Computed values

| formula | symmetry | functional | C_abs/V of a small sphere in water (400–700 nm) [μm²/μm³] | C_abs/V of a small sphere in water (700–1350 nm) [μm²/μm³] |
|---|---|---|---|---|
| HfIn2Zr5 | Pbam | DFT-r2SCAN | 15 | 4.4 |